Compound  Space group  System  Theory  Remark  Result  measured
Ga4PAsSb2  P3m1, trigonal  -  PET-MAD-S 1.6 (machine-learned potential)  -  lowest Γ-point phonon frequency excluding acoustic modes (imaginary reported as negative) 42.95 cm⁻¹  -
Ti3NbSi8  Amm2  -  SevenNet-0 (machine-learned potential)  -  formation energy from the elements -0.58 eV atom⁻¹  -
NiAuSn8  C222  -  PBE  -  formation energy from the elements -0.09 eV atom⁻¹  -
HfTiO4 (hafnium titanate)  P-4m2, tetragonal  -  AM05  -  calculated bandgap energy 2.37 eV  HfTiO4 (orthorhombic, Pbcn): optical gap 3.42 eV (film, as deposited, indirect allowed transition, XPS Hf:Ti 0.48:0.52, optical absorption)
Ga2Al3P2As3  Imm2  -  GW (G0W0@PBE)  -  calculated bandgap energy 2.02 eV  -
B2NP  R3m, rhombohedral  -  LDA  -  lowest Γ-point phonon frequency excluding acoustic modes (imaginary reported as negative) 294.1 cm⁻¹  -
intermetallic Fe3Cu  Cmmm, orthorhombic  -  WC  doubtful: it includes the strain energy of another functional's geometry  formation energy from the elements 0.15 eV atom⁻¹  -
VSnS4 (vanadium tin sulfide)  P-3m1, trigonal  [1-100] axis strained uniaxially by +0.5%  PBE+D3(BJ)  -  mean lateral strain ε_lat -0.155 %  -
CdZn3S4 (cadmium zinc sulfide)  P3m1, trigonal  -  r2SCAN+D4  -  atomic volume 20.7 Å³ per atom  -
Ti4NbN5 (titanium niobium nitride)  C2/m, monoclinic  ε_biax = +1% in the (010) plane  LAK  -  density of electronic states g(E) within roughly 0.2 eV on either side of the Fermi level 0.418 states/eV per atom  -
Cd2Sn2S3Te  Pmmm  -  PBE  -  calculated bandgap energy 0.00 eV  -
Sr2ZrRuO6 (strontium zirconium ruthenium oxide)  P4/mmm, tetragonal  -  PBEsol  not the ground state  density of electronic states g(E) within roughly 0.2 eV on either side of the Fermi level 0.399 states/eV per atom; spin polarization near E_F 11.41 %  -